DFT results

Pr₂CuGe₆ (space group C2/m, monoclinic) by r²SCAN → volumetric mass density 6.96 g/cm³, formation energy ΔEcp relative to the most competing phases -6 meV/atom, DOS at the Fermi level 0.19 per eV per atom
FeB (space group Cmcm) by r²SCAN → volumetric mass density 6.88 g/cm³, formation energy ΔEcp relative to the most competing phases -50 meV/atom, cohesive energy 5.68 eV/atom, DOS at the Fermi level 0.46 per eV per atom; vs observed: FeB (Pnma): density 6.75 g/cm³
Fe₂Pd₂PtAl (space group P2/m, monoclinic) by r²SCAN → volumetric mass density 10.88 g/cm³, formation energy ΔEcp relative to the most competing phases 87 meV/atom, cohesive energy 4.92 eV/atom, DOS at the Fermi level 0.41 per eV per atom
LiBiS₂ (space group R3̄m, rhombohedral) by r2SCAN+rVV10 → volumetric mass density 5.49 g/cm³, formation energy ΔEcp relative to the most competing phases -10 meV/atom, cohesive energy 3.44 eV/atom
CaTh(PO₄)₂ (space group Pnma, orthorhombic) by r²SCAN → volumetric mass density 4.89 g/cm³, formation energy ΔEcp relative to the most competing phases 14 meV/atom, cohesive energy 6.33 eV/atom; vs observed: CaTh(PO4)2 (brabantite, monazite type, P21/c): density 5.28 g/cm³ (X-ray density, natural mineral heated to 900 C, X-ray diffraction)
InSbSe₃ (space group P321, trigonal) by vdW-DF-cx → volumetric mass density 5.79 g/cm³, formation energy ΔEcp relative to the most competing phases 12 meV/atom; vs observed: InSbSe3 (α, orthorhombic): density 6.07 g/cm³
MgZr₆O₁₂ (space group R3̄, rhombohedral) by r²SCAN → volumetric mass density 5.68 g/cm³, formation energy ΔEcp relative to the most competing phases 66 meV/atom, cohesive energy 7.19 eV/atom, DOS at the Fermi level 0.20 per eV per atom
Zn₅TeS₄ (space group I4̄, tetragonal) by r²SCAN → volumetric mass density 4.58 g/cm³, formation energy ΔEcp relative to the most competing phases 31 meV/atom, cohesive energy 3.00 eV/atom
Sc₂TeSe₂ (space group Immm, orthorhombic) by r2SCAN+rVV10 → volumetric mass density 4.70 g/cm³, formation energy ΔEcp relative to the most competing phases 33 meV/atom, cohesive energy 5.03 eV/atom
TiSi7As8S8 (space group P1) by rev-vdW-DF2 → volumetric mass density 3.29 g/cm³, formation energy ΔEcp relative to the most competing phases 119 meV/atom
Sc₂SbTe (space group P6₃/mmc, hexagonal) by r2SCAN+rVV10 → volumetric mass density 5.58 g/cm³, formation energy ΔEcp relative to the most competing phases -15 meV/atom, cohesive energy 4.72 eV/atom, DOS at the Fermi level 0.61 per eV per atom
Y₉Hf₁₀N₂₀ (space group P3̄m1, trigonal) by r²SCAN → volumetric mass density 9.23 g/cm³, formation energy ΔEcp relative to the most competing phases 55 meV/atom, cohesive energy 6.96 eV/atom, DOS at the Fermi level 0.17 per eV per atom
Ba₂C₂₀F₃ (space group Pmmm, orthorhombic) by r²SCAN → volumetric mass density 2.91 g/cm³, formation energy ΔEcp relative to the most competing phases 51 meV/atom, cohesive energy 7.08 eV/atom, DOS at the Fermi level 0.08 per eV per atom
Ta₃Au₂C₂ (space group P6₃/mmc, hexagonal) by r²SCAN → volumetric mass density 16.08 g/cm³, formation energy ΔEcp relative to the most competing phases 66 meV/atom, cohesive energy 7.00 eV/atom, DOS at the Fermi level 0.40 per eV per atom
ZnIr₂S₄ (space group Pnma, orthorhombic) by r²SCAN → volumetric mass density 7.96 g/cm³, formation energy ΔEcp relative to the most competing phases 113 meV/atom, cohesive energy 4.46 eV/atom
K24Ir8O33 (space group Fmm2) by r2SCANh → volumetric mass density 4.38 g/cm³, formation energy ΔEcp relative to the most competing phases 7 meV/atom